DFT results

Experiment gives AlSb (F-43m) a density of 4.26 g/cm³ (cubic, 298 K) and a = 6.135 Å (zinc blende). According to PBEsol, zinc-blende aluminum antimonide has a mass per unit volume of 4.208 g/cm^3, an average nearest-neighbor distance of 2.671 angstrom, a cell parameter a of 6.169 angstrom and an avg. NN distance at the Al site (4 neighbors) of 2.671 angstrom.
According to PBEsol, monoclinic CoAl₅ (P2/m, no. 10) has a mass per unit volume of 3.742 g/cm^3, an average nearest-neighbor distance of 2.593 angstrom, a cell parameter a of 4.699 angstrom, a b-axis length of 2.815 angstrom, a lattice parameter c of 6.504 angstrom and a β (conventional cell) of 90.96 deg.
At the PBEsol level, cubic CoCuAl₂ (Fm-3m, no. 225) shows a mass per unit volume of 6.080 g/cm^3, an average nearest-neighbor distance of 2.501 angstrom, a cell parameter a of 5.777 angstrom and an avg. NN distance at the Co site (8 neighbors) of 2.501 angstrom.
As measured, unstrained GaAs (zincblende, F-43m) has a density of 5.36 g/cm³. At the PBEsol level, zinc-blende GaAs (F-43m) (+3% uniaxial strain along [001]) shows a mass per unit volume of 5.157 g/cm^3, an average nearest-neighbor distance of 2.474 angstrom, a shortest bond length from As to its first coordination sphere of 2.474 angstrom, a d_max from As to its first coordination shell of 2.474 angstrom and an average strain perpendicular to the loading direction of -0.903 %.
Measurements on SrO (Fm-3m) find a density of 5.1 g/cm³ (cubic, 298 K) and a = 5.134 Å (rock-salt). According to PBEsol, rock-salt strontium oxide (Fm-3m, no. 225) has a mass per unit volume of 5.085 g/cm^3, an average nearest-neighbor distance of 2.567 angstrom, a cell parameter a of 5.134 angstrom and an avg. NN distance at the Sr site (6 neighbors) of 2.567 angstrom.
According to PBEsol, cubic Zn₄SeS₃ (P-43m, no. 215) has a mass per unit volume of 4.532 g/cm^3, an average nearest-neighbor distance of 2.341 angstrom, a cell parameter a of 5.429 angstrom, an avg. distance from Se to its 4 NNs of 2.413 angstrom and an avg. distance from S to its 4 NNs of 2.331 angstrom.
Experimentally, Mg (P63/mmc) has a density of 1.7 g/cm³ (hexagonal) and a = 3.21, c = 5.21 Å (hcp, 298 K). According to PBEsol, hcp magnesium has a mass per unit volume of 1.801 g/cm^3, an average nearest-neighbor distance of 3.154 angstrom, a cell parameter a of 3.176 angstrom, a lattice parameter c of 5.131 angstrom and an avg. NN distance at the Mg site (12 neighbors) of 3.165 angstrom.
Measurements on HgS (F-43m) find a density of 7730 kg/m³ (β, 298 K) and a = 5.851 Å (zinc blende, 298 K). According to PBEsol, zinc-blende mercury sulfide has a mass per unit volume of 7.566 g/cm^3, an average nearest-neighbor distance of 2.550 angstrom, a cell parameter a of 5.889 angstrom and an avg. NN distance at the S site (4 neighbors) of 2.550 angstrom.
Experimentally, TiAl3 (I4/mmm) has a density of 3.4 g/cm³ and a = 3.846, c = 8.594 Å (D0_22). At the PBEsol level, D022 titanium trialuminide shows a mass per unit volume of 3.432 g/cm^3, an average nearest-neighbor distance of 2.699 angstrom, a cell parameter a of 3.817 angstrom, a lattice parameter c of 8.553 angstrom and an avg. NN distance at the Ti site (12 neighbors) of 2.811 angstrom.
At the PBEsol level, tetragonal CdZnTe₂ (P-4m2, no. 115) shows a mass per unit volume of 5.803 g/cm^3, an average nearest-neighbor distance of 2.685 angstrom, a cell parameter a of 4.428 angstrom, a lattice parameter c of 6.319 angstrom and an avg. NN distance at the Cd site (4 neighbors) of 2.796 angstrom.
Measurements on unstrained PbSe (rock salt, Fm-3m) find a density of 8.3 g/cm³ (300 K). At the PBEsol level, clausthalite (lead selenide) (-2.4% biaxial strain parallel to (001)) shows a mass per unit volume of 8.772 g/cm^3, an average nearest-neighbor distance of 2.976 angstrom, a shortest bond length from Pb to its first coordination sphere of 2.976 angstrom, a d_max from Pb to its first coordination shell of 3.059 angstrom and a strain component in the direction normal to (001) of 0.338 %.
In experiments on BaB6 (Pm-3m), the density is 4.36 g/cm³ (cubic, 289 K) and a = 4.28 Å (CaB6 type, X-ray diffraction). At the PBEsol level, cubic barium hexaboride (Pm-3m, no. 221) shows a mass per unit volume of 4.385 g/cm^3, an average nearest-neighbor distance of 1.935 angstrom, a cell parameter a of 4.246 angstrom and an avg. NN distance at the Ba site (24 neighbors) of 3.126 angstrom.
According to PBEsol, fluorite-type AuGa₂ (+3% uniaxial deformation along [001]) has a mass per unit volume of 9.868 g/cm^3, an average nearest-neighbor distance of 2.640 angstrom, a shortest bond length from Ga to its first coordination sphere of 2.640 angstrom, a d_max from Ga to its first coordination shell of 2.640 angstrom and an average strain perpendicular to the loading direction of -1.233 %.
At the r2SCAN level, cubic Ag₃VSe₄ (I-43m, no. 217) shows a mass per unit volume of 6.750 g/cm^3, an average nearest-neighbor distance of 2.519 angstrom, a cell parameter a of 6.978 angstrom and an avg. NN distance at the Ag site (4 neighbors) of 2.864 angstrom.
According to PBEsol, InAlP2 (P-4m2) has a mass per unit volume of 3.719 g/cm^3, an average nearest-neighbor distance of 2.420 angstrom, a cell parameter a of 4.007 angstrom, a lattice parameter c of 5.666 angstrom and an avg. NN distance at the In site (4 neighbors) of 2.527 angstrom.
When Li (Fm-3m) is measured, the density is 0.5445 g/cm³ (ccp, 78 K) and a = 4.388 Å (γ, cF4, cold worked below 72 K). According to PBEsol, face-centered cubic lithium has a mass per unit volume of 0.570 g/cm^3, an average nearest-neighbor distance of 3.058 angstrom, a cell parameter a of 4.324 angstrom and an avg. NN distance at the Li site (12 neighbors) of 3.058 angstrom.